PET-OMat-S (machine-learned potential) run on BaCaCd₄Sb₄ (space group P2/m, monoclinic) finished: formation enthalpy = -0.5 eV atom⁻¹
DFT-PBEsol run on BaPbTi₂O₆ (space group Pmm2, orthorhombic), -0.8% biaxial strain in the (010) plane finished: volume = 13 Å³/atom
MACE-MPA-0 (machine-learned potential) run on ZrTi₇N₈ (space group P2/m, monoclinic) finished: formation enthalpy = -1.7 eV atom⁻¹
SevenNet-l3i5 (machine-learned potential) run on V₄TiCN₄ (space group P3m1, trigonal) finished: formation enthalpy = -1.1 eV atom⁻¹
DFT-PBE run on Lu₂ScGa₉ (space group P-3m1, trigonal) finished: D_calc = 7.681 g/cc, mean nearest-neighbor separation = 2.925 Å, a-axis length = 5.947 Å, c = 7.216 Å, Ga-site bond length averaged over the 12 nearest neighbours = 2.965 Å
DFT-PBEsol run on YRh₃C (space group Pm-3m, cubic) (remark: without LO-TO splitting) finished: highest-frequency Γ mode without LO–TO splitting = 382 cm-1
DFT-PBEsol run on Mn₃O₄ (trimanganese tetroxide) (space group Fdd2, orthorhombic) (remark: doubtful) finished: hole effective mass m_h* harmonically averaged over directions = 3.370 m_e
DFT-PBEsol run on YScIn₂N₄ (space group R-3m, rhombohedral), R-3m order with 33% unlike pairs finished: hole effective mass m_h* harmonically averaged over directions = 0.422 m_e, energy relative to the R3m ordering = 0.296 meV per atom
DFT-PBE run on MgY₄ScRu₂ (space group R-3m, rhombohedral) finished: N(E) within ~0.2 eV of E_F = 1.009 states/eV per atom
DFT-PBEsol run on Pt₂GeSi (space group P2₁/m, monoclinic) finished: a-axis length = 5.650 Å, unit-cell edge length b = 3.637 Å, c = 6.035 Å, D_calc = 13.14 g/cc, mean nearest-neighbor separation = 2.439 Å, cell angle beta (conventional cell) = 90.30 deg
DFT (LDA) run on vacancy-ordered double perovskite cesium hexaiodotellurate, -1% uniaxial strain along [111] finished: volume = 40 Å³/atom
revPBE run on MgCdPbGeO6 (space group R3) (remark: doubtful: it includes the strain energy of another functional's geometry) finished: formation enthalpy = -1.3 eV atom⁻¹
DFT (LDA) run on Pt2Mo-type VNi₂, +4.5% uniaxial strain along [100] finished: N(E) within ~0.2 eV of E_F = 0.874 states/eV per atom, mean carrier speed at the Fermi energy = 3.102 10⁵ m/s
PBE+U run on RbCoFeF6 (space group C2/m) finished: calculated E_g sampled on the k-grid (possibly larger than the full-zone gap, set to 0 when less than 0.1 eV) = 2.10 eV
RPBE run on Nb₃NiSe₆ (space group P6₃22, hexagonal) (remark: not the ground state) finished: N(E) within ~0.4 eV of E_F = 0.597 states/eV per atom, spin polarisation of the electronic states near the Fermi level = -1.96 %, largest single-site spin moment (m_max) = 0.647 μ_B
optB88-vdW run on WMoTe4 (space group P-6m2), +0.5% biaxial strain in the (0001) plane finished: m_e* = 0.85 m_e